{"formula": "ordered Sn0.25Si0.25Ge0.5", "sg": "Cm, No. 8", "xc": "RPBE", "remark": "doubtful: it includes the strain energy of another functional's geometry", "heat of formation [eV/atom]": 0.09}
{"formula": "Hf5Al2C3", "sg": "R-3m", "case": "-3.6% biaxial strain in the (0001) plane, other dimensions held", "xc": "PBE", "remark": "doubtful", "near-Fermi-level density of states (DOS, window half-width ≈ 0.2 eV) [states/eV per atom]": 0.272}
{"formula": "ScGa2AlO6", "sg": "Cm, No. 8", "xc": "LDA", "minimum optical phonon frequency ω_min at the Γ point (imaginary modes negative) [1/cm]": 107.3}
{"formula": "D022 titanium trialuminide", "case": "at 1.5 GPa", "xc": "LDA", "near-Fermi-level density of states (DOS, window half-width ≈ 0.2 eV) [states/eV per atom]": 0.421, "average Fermi velocity [10⁵ m/s]": 4.667}